[rev-vdW-DF2//r²SCAN+rVV10] low-cristobalite SiO₂(101) carrying 4.9 single (Q³) SiOH groups per 100 Å², reaction Sn-O-H* + SiH3(NiPr2) → Sn-O-SiH3* + HNiPr2 (next cycle's ligand exchange; following O-H* + SnCl4 → O-SnCl3* + HCl and then O-SnCl3* + H2O → O-SnCl2(OH)* + HCl and then O-SnCl2(OH)* + H2O → O-SnCl(OH)2* + HCl and then O-SnCl(OH)2* + H2O → O-Sn(OH)3* + HCl; the grafted Sn is bonded to one O and one OH of the surface), A_cell = 1.63 nm² (remark: r2SCAN+rVV10 missed its lab check on barriers; a barrierless path may exist; the starting surface has a lower form): forward barrier, largest rise from a minimum to a saddle point = 0.09 eV, E(TS) − E(separated reactants) = -0.66 eV